Calculated properties

crystal, space group, case, functional, "proportion of lattice thermal conductivity due to interband phonon tunnelling at 300 K (Boltzmann transport, machine-learned interatomic potential) [%]", "τ_4ph⁻¹/τ_tot⁻¹ for heat-carrying phonons at T = 300 K (machine-learned potential, Boltzmann equation) [%]", "phonon mean-free-path at a normalised accumulated thermal conductivity of 0.5 at 300 K (Peierls–Boltzmann equation, ML interatomic potential) [nm]", MLIP lattice thermal conductivity in the a direction at 300 K from the phonon BTE [W/(m K)], "κ_L along b at 300 K (BTE, MLIP) [W/(m K)]", lattice thermal conductivity κ_L in the c direction at 300 K from the phonon BTE with a machine learning interatomic potential [W/(m K)]
trigonal SrBi2O6, P-31m, temperature: 300, "Boltzmann equation in PET-MAD, on a structure that the potential relaxed and DFT didn't", 2.49, 5.7, 40.3, 7.65, 7.65, 3.91